Task: estimate the BEEF-vdW result for Nb3Ir4Ga (I4/mmm).
Answer: ρ_calc 14.62 g/cm³, formation energy with respect to competing phases 119 meV/atom and DOS(EF) 0.65 per eV per atom

Q: What does r2SCAN+rVV10 give for Ag2AuTaTe4 (P-42m)?
A: The ρ_calc is 7.31 g/cm³, the formation energy with respect to competing phases is 4 meV/atom and the crystal binding energy relative to isolated atoms is 3.73 eV/atom.